First-principles data

When CdZn7O8 (P3m1) is calculated with mBJ, the calculated Eg (direct) is 1.698 eV.

We ran HSE06 on HgPb3STe3 (R3m) and found that its calculated Eg (direct) is 0.991 eV.

We ran HSE06@PBE on ordered Ge0.5Si0.5O2 (P-421m) (+1.6% equibiaxial strain in (001), other strain components zero) and found that its calculated Eg (direct) is 4.732 eV.

When SrPdO3 (P63/mmc) is calculated with M11, the calculated Eg (direct) is 8.629 eV.

When AlHfO6Ta (P42nm) is calculated with BLYP, the calculated Eg (direct) is 2.871 eV.

When Bi2O3 (P-421c) is calculated with PBEsol, the calculated Eg (direct) is 1.380 eV. When Bi2O3 (P-421c) is measured, the band gap is 2.58 eV (β, tetragonal).

We ran LDA on ordered ZnS0.25Te0.75 (P-43m) and found that its calculated Eg (direct) is 1.069 eV.

We ran HSE06 on a sheet of W2S2SeTe and found that its calculated Eg (direct) is 1.909 eV.